## bare cubic TaN(100), distorted, I atom (in H2ISi; bonded to Si, and to Ta of the surface) of reacted SiH2I2 (split into H2ISi (on Ta) and I (on Ta)), coverage 0.65 per nm²
r2SCAN+rVV10 results
remark: the thin slab distorts; the surface is metastable, as it has a lower form; other products may be lower
bond length I-Si: 2.69 Å
bond length I-Ta (to the surface): 2.92 Å
height above the adsorbate-free surface's top heavy atom: 2.3 Å